DFT results

- Sc3In3GaN7 in R3m: r2SCAN0 calculated direct band gap 3.552 eV
- CdCo3O4 in P-4m2, tetragonal: rev-vdW-DF2 (remark: not the ground state) average volume per atom 12 Å^3/atom
- Y4FeRuNi2 in I4/mmm, tetragonal, (110)-plane biaxial strain: -2.25%, cell clamped out of plane: r²SCAN (remark: without LO-TO splitting) maximum zone-center phonon frequency (no LO-TO splitting) 232 cm-1
- Pd5Co in P4/mmm, tetragonal: PBEsol+DMFT (remark: not the ground state) largest local d moment surviving at long times in the paramagnet 1.874 μ_B, max. instantaneous d moment 2.016 μ_B
- CdZn3Se4 in P-4m2, -1.5% biaxial strain in the (110) plane: HSE average volume per atom 24 Å^3/atom
- ZnCd3As8 in P-3m1, trigonal: DFT-LDA D(E) averaged from about 0.4 eV below to about 0.4 eV above EF 0.382 states/eV per atom, ΔE_mix vs. P-3m1 CdAs2 and P-3m1 ZnAs2 10.35 meV/atom
- Fe3Ge in Fm-3m, cubic, under biaxial strain of +2% in the (110) plane: GGA-PBEsol softest optical mode frequency at q = 0 (negative if unstable) 199.3 cm-1
- CsBrF2 in Pnnm, +1% biaxial strain in the (010) plane: GW (G0W0 from HSE06) calculated band gap 8.1 eV
- zinc-blende GaN: HSE06+BSE index of refraction n at a wavelength of 589 nm accounting for electron-hole attraction 2.554; vs experiment: refractive index 2.5 (zincblende, at 413 nm)
- AlSc2Hf in P4/mmm, tetragonal: GGA-PBEsol softest optical mode frequency at q = 0 (negative if unstable) 133.9 cm-1, ρph(300 K) in the ab plane 34.72 μΩ-cm, c-axis electron-phonon resistivity at 300 K 54.59 μΩ-cm, EPC constant λ 0.430, mean free path of electrons at 300 K 3.687 nm
- SrBe2N2 in I4/mcm: GGA-PBEsol C33 126.8 GPa, C44 46.53 GPa, Poisson's ratio νH in the Hill approximation 0.230, longitudinal sound speed in the polycrystalline material 7.393 km s⁻¹, transverse wave speed cT in a polycrystalline solid 4.379 km s⁻¹, θD from the mean sound velocity 636.2 K
- Mo2Si in P4/nmm, tetragonal, constrained to the Ti2Si lattice: BEEF-vdW D(E) averaged from about 0.2 eV below to about 0.2 eV above EF 0.763 states/eV per atom